Calculated properties

ωB97M-V//r²SCAN+rVV10 gives the reaction CH3* → CH3(g) (desorption of a radical) at a surface C atom on 4H-SiC(0001̄), otherwise H-terminated (H adsorbed on a neighbouring C atom, 0.98 nm² slab cell) (remark: not checked against measurements) a desorption energy of 4.07 eV.